{"formula": "alpha-aluminium oxide", "case": "C–N complex (C_Al–N_O), charge +1, spin 1/2, about C1 symmetry, nucleus: O with 4 Al at 1.83 to 1.97 Å, 2.66 Å from the atom with the most spin", "xc": "r²SCAN on HSE06 geometries", "remark": "this charge is never the stable one; in a test radical the isotropic part was over 25% off the all-electron value", "¹⁷O isotropic hyperfine coupling constant [MHz]": -7.79, "anisotropic ¹⁷O hyperfine coupling constant b (A∥ = a + 2b) [MHz]": -5.81}